Simulation summary

* Co6 Ta1 Ti5 (space group Cmmm): PBEsol lowest optical phonon at the zone centre (negative if imaginary) 95.42 cm⁻¹
* NiCu2Al (space group R3m): PBEsol lowest optical phonon at the zone centre (negative if imaginary) 95.97 cm⁻¹
* B4P2AsSb (space group Cm): PBEsol lowest optical phonon at the zone centre (negative if imaginary) 121.3 cm⁻¹
* Hf1 Pt1 S4 (space group C2/m): PET-MAD-S 1.6+D3(BJ) (machine-learned potential) lowest optical phonon at the zone centre (negative if imaginary) 37.24 cm⁻¹
* Au1 Nb1 Pt1 (space group Cmcm): SevenNet-l3i5 (machine-learned potential) lowest optical phonon at the zone centre (negative if imaginary) 48.72 cm⁻¹
* Cs2K2CdP2 (space group R-3m): SevenNet-0 (machine-learned potential) lowest optical phonon at the zone centre (negative if imaginary) 34.45 cm⁻¹
* Nb1 W3 (space group Fm-3m): PBEsol lowest optical phonon at the zone centre (negative if imaginary) 171.9 cm⁻¹
* Au4 In1 Mg1 Sc2 (space group R-3m): PET-OMAD-S (machine-learned potential) lowest optical phonon at the zone centre (negative if imaginary) 53.57 cm⁻¹
* In1 N2 Sc1 (space group Pmma): PBEsol lowest optical phonon at the zone centre (negative if imaginary) 105.0 cm⁻¹
* Br1 Ca1 O1 (space group C2/m): rVV10 lowest optical phonon at the zone centre (negative if imaginary) 60.59 cm⁻¹
* Sc2FePt (space group P4/mmm): PBEsol lowest optical phonon at the zone centre (negative if imaginary) 143.4 cm⁻¹
* Al1 Co1 Cu2 (space group R3m): PBEsol lowest optical phonon at the zone centre (negative if imaginary) 96.54 cm⁻¹
* Nb4 Pt3 Rh1 (space group P4/mmm): PBEsol lowest optical phonon at the zone centre (negative if imaginary) 61.42 cm⁻¹
* Al2 Cu4 Ni1 (space group R3m): EAM (force field) lowest optical phonon at the zone centre (negative if imaginary) 31.74 cm⁻¹
* Ru1 Si2 Ti2 (space group P4/mbm): PBEsol lowest optical phonon at the zone centre (negative if imaginary) 63.83 cm⁻¹
* Cd4 Hg1 S1 Se4 (space group Imm2): Stillinger-Weber (force field) lowest optical phonon at the zone centre (negative if imaginary) 48.36 cm⁻¹